Calculated properties

LiSrGaP2 in I-4m2, -1% uniaxial strain along [110]
functional: PBEsol
average transverse strain: 0.292 %